Simulation summary

PET-MAD-S 1.6 (machine-learned potential) predicts that Ag4 P2 Sr1 (space group R-3m, rhombohedral) has a bulk modulus of 64 GPa.
GAM gives K1 Na1 Se1 (space group P4/nmm, tetragonal) a bulk modulus of 19 GPa.